compound  space group  system  method  remark  result
Be2Cd3STe4  Imm2, #44  -  HSE12s  -  calculated energy band gap 1.84 eV
CsZnAs  P4/nmm, #129  -  PET-OMAD-S (machine-learned potential)  without LO-TO splitting  highest optical phonon frequency at Γ 207 cm^-1
Mg2Zn2SSe3  P3m1, #156  under uniaxial strain of +2% in the [11-20] direction  SevenNet-0 (machine-learned potential)  -  strain energy 1.572 meV per atom; σ (uniaxial, tension positive) 1.024 GPa
LaTiZnGe2  I-4m2, #119  -  PET-OMat-S (machine-learned potential)  -  E_form -0.59 eV/atom